First-principles data

r2SCAN+rVV10 gives the (11-23) surface of B14As3P11 in R3m (remark: may be polar) a surface energy of 2.14 J/m2. r2SCAN gives the (10-2) surface of WAgBa3O6F in P21 (remark: perhaps lowered by a distortion) a surface energy of 0.65 J/m2. r2SCAN gives the (20-25) surface of Ag2Y7CaGeSi6As3 in R3m a surface energy of 0.94 J/m2. r2SCAN predicts that the (011) surface of HfCuRbS3 in Cmcm has a surface energy of 0.48 J/m2. r2SCAN gives the (20-21) surface of ScNbN2 in P63/mmc a surface energy of 2.51 J/m2. r2SCAN+rVV10 gives the (21-30) surface of Nb5Ge3C in P63/mcm a surface energy of 2.47 J/m2. r2SCAN+rVV10 gives the (110) surface of PaTh3C4 in P4/mmm a surface energy of 1.15 J/m2. r2SCAN gives the (111) surface of RuMn2V5 in P4/mmm a surface energy of 2.76 J/m2.